Computed values

| Crystal | Symmetry | Case | Theory | Remark | Result |
|---|---|---|---|---|---|
| alpha-Al2O3 | No. 167 | nitrogen-yttrium pair (NO–YAl), global-minimum configuration found for each charge state | r²SCAN | the pair may not be bound; not checked against measurements | transition level above valence band (0/-1) 2.56 eV; pressure coefficient of the transition level's height above the valence band (0/-1) 7 meV/GPa; pressure coefficient of the transition level's depth below the conduction band (0/-1) 43 meV/GPa |
| hexagonal 2H-WS2 (P63/mmc) with W sites 4.17% occupied by Mo (7.7×10²⁰ dopants/cm³) | - | layered crystal in bulk form, neutral dopant superlattice, r2SCAN+rVV10 cell parameters of the undoped host, SOC excluded | r²SCAN on r²SCAN+rVV10 geometries | not checked against measurements | shift of the valence band edge on doping (aligned at the host's cores) -0.006 eV; spectral weight kept by the valence band edge 100 %; share of the valence band edge on Mo 4.0 %; shift of the conduction band edge on doping (aligned at the host's cores) -0.012 eV; spectral weight kept by the conduction band edge 98 %; share of the conduction band edge on Mo 8.2 % |
| hydroxylated rutile SnO2(110) with terminal OH at 4.7 nm⁻² and bridging OH at 4.7 nm⁻² | - | reaction O-H* + SiH3(NiPr2) → O-SiH3* + HNiPr2 (first ligand exchange), lateral cell area of 1.29 nm² | r²SCAN+rVV10 | this method missed its lab check on barriers; a higher saddle may lie on the way; a lower path may exist; other bonds change too; sensitive to the slab's thickness | activation barrier (from the adsorbed state) 0.17 eV; transition-state energy (relative to the separated reactants) -0.46 eV; overall barrier (largest rise from any state to a later one, desorption included) 0.17 eV |
| amorphous mixed oxide of indium, gallium and zinc in the atomic proportions 3:2:1 | - | O atom (bonded to 2 In and 2 Ga; 3.27 Å from the defect) at interstitial H (charge -1; as a hydroxyl; nearest metals Ga at 2.3 Å, Zn at 2.6 Å, In at 2.7 Å, Ga at 2.7 Å and Ga at 3.0 Å) | r²SCAN | not checked against measurements; a learned potential made the glass; it may ionize in a larger cell; metals trap two of the electrons, and in HSE06 such forms are almost never as stable as charge +1; without the cell's charged background, about 0.2 eV higher per unit of positive charge; with the core hole its sign may differ | initial-state O 1s binding-energy shift (relative to its element's mean in the defect-free film) 0.32 eV; initial-state O 1s binding-energy shift (relative to the same atom without the defect) -0.05 eV |
| ScAl | No. 221 | hafnium diffusion by exchange with a vacancy, substitutional on the Sc site, paired with V_Sc | optB86b-vdW on r²SCAN geometries | the same calculation in r2SCAN missed its lab check; the whole cell distorts, so it may depend on the cell's size | activation energy of diffusion at a fixed vacancy concentration 1.63 eV |
| amorphous mixed oxide of indium, gallium and zinc in the atomic proportions 1:4:1 | - | O atom (bonded to 2 Ga and 1 Zn; 2.50 Å from the defect) at interstitial H (charge +1; as a hydroxyl; nearest metals Ga at 2.3 Å, In at 2.8 Å, Ga at 3.0 Å, Zn at 3.1 Å and Ga at 3.2 Å) | r²SCAN | not checked against measurements; a learned potential made the glass; includes a lasting rearrangement of the glass; without the cell's charged background, about 0.2 eV higher per unit of positive charge; with the core hole its sign may differ | initial-state O 1s binding-energy shift (relative to its element's mean in the defect-free film) 0.41 eV; initial-state O 1s binding-energy shift (relative to the same atom without the defect) 0.34 eV |
| hexagonal BN | - | hydrogen interstitial defect (H_{i}), overall spin moment 0 μB when the defect charge is +1, 1 μB when it is 0 | DD-r²SCAN | one charge is never the lowest (negative U); such values missed their lab check | vertical emission energy if radiative (electron capture at charge +1) 1.01 eV; vertical photoionization energy (electron release from charge 0) 5.91 eV; vertical emission energy if radiative (hole capture at charge 0) 0.83 eV; vertical photoionization energy (hole release from charge +1) 5.73 eV |
| gas-phase dissociative ionization e⁻ + InCl2(hfac) → InCl2⁺ + hfac + 2 e⁻ | - | hfac: hexafluoroacetylacetonato | B2GP-PLYP-D3(BJ)//ωB97X-D3(BJ) | not checked against measurements | thermochemical threshold energy at 0 K 12.09 eV |
| amorphous In-Ga-O with In:Ga = 1:2 | - | O atom (bonded to 2 In and 1 Ga at 1.82 to 2.17 Å), quenched sample no. 5, free of defects | HSE06 on r²SCAN geometries | such values missed their lab check; a learned potential made the glass | quadrupole coupling C_Q of ¹⁷O 5.67 MHz |
| ZnSe (F-43m) with N on 6.25% of the Se sites (1.4×10²¹ cm⁻³) | - | periodic array of neutral dopants, at the undoped r2SCAN lattice, no spin-orbit coupling | TASK on r²SCAN geometries | not checked against measurements | Fermi level below the valence band edge 0.208 eV; Fermi level below the conduction band edge 2.705 eV |
| gaseous RuCpH(CO) | - | name: carbonyl(cyclopentadienyl)hydridoruthenium | binary-encounter-Bethe (BEB) theory on G0W0 levels//ωB97X-D3(BJ) | not checked against measurements | peak total electron-impact ionization cross section 22.1 Å²; electron energy at the peak of the ionization cross section 74 eV |
| the aqueous cleavage of the In-N bond of InF2(H2O)-NHIn(OH)2(H2O) (a cluster model of InN) by HCl | - | 3 further explicit waters, etchant at 1 mol/L, its parts already together, a path on which the metal first binds the new group | ωB97M-V/SMD//B3LYP-D4 | this method missed its lab check; the change with temperature is unreliable; the metal has fewer neighbors than in many solids, so may react far more easily than its film; the metal may hold too few waters; ωB97M-V's barriers on metals are below measured ones; forms with a further bridge, which can be much lower, were left out | Gibbs energy barrier at 80 °C (largest rise from the reactants or any minimum reached first) 77.1 kJ/mol; log10 of the Eyring rate per bond in s⁻¹ (80 °C, 1 mol/L of preassociated etchant) 1.5 |
| silicon (100) surface, initially bare with p(2×2) buckled dimers, with 0.8 × 10¹⁴ S atoms/cm² adsorbed | - | removal of one surface atom as SiS(g), A = 1.18 nm² per surface cell | HSE06//r²SCAN+rVV10 | not checked against measurements; an upper bound | removal energy (at the easiest site found, with any ligands taken from the surface) 4.77 eV |
| zinc blende GaP | No. 216 | silicon-silicon pair (SiGa–SiGa), charge state 0 | r²SCAN | such values missed their lab check, which had only other elements; one k-point can split like atoms by about 0.3 eV | initial-state P 2p binding-energy shift from the perfect crystal (one atom 4.4 Å from the defect's centre) -0.01 eV; initial-state Ga 2p binding-energy shift from the perfect crystal (one atom 4.6 Å from the defect's centre) 0.15 eV; initial-state Ga 2p binding-energy shift from the perfect crystal (mean over 2 atoms 4.9 Å from the defect's centre) -0.23 eV; initial-state Ga 2p binding-energy shift from the perfect crystal (one atom 5.3 Å from the defect's centre) -0.24 eV |
| amorphous Ga-Zn-O with Ga:Zn = 5:1 | - | O atom (bonded to 3 Ga at 1.88 to 1.95 Å), quenched sample no. 3, free of defects | HSE06 on r²SCAN geometries | such values missed their lab check; a learned potential made the glass | quadrupole coupling C_Q of ¹⁷O 4.74 MHz |
| β-Ga2O3 | C2/m | W on Ga's site, charge 0, spin 3/2, on the Ga site with 6 O at a mean 2.00 Å, about Cs symmetry, nucleus: Ga with 6 O at 1.93 to 2.09 Å, 3.13 Å from the atom with the most spin, mean of 2 alike | HSE06 | the isotropic part lacks core polarization | isotropic ⁶⁹Ga hyperfine coupling a 53.5 MHz; axial ⁶⁹Ga hyperfine coupling b (A∥ = a + 2b) 0.79 MHz |